The (11-22) face of CaNi4B (space group P6/mmm) (spin-unpolarized) was studied in r2SCAN, where its work function equals 3.73 eV. Within r2SCAN, the (31-1) face of CoTi2S4 (space group C2/m) is found to have a work function of 4.94 eV. The (101) face of In4BiTe2 (space group I4_1/amd) was studied in r2SCAN+rVV10, where its work function equals 4.20 eV. Within r2SCAN+rVV10, the (100) face of η-Ti4Zn2N is found to have a work function of 4.14 eV.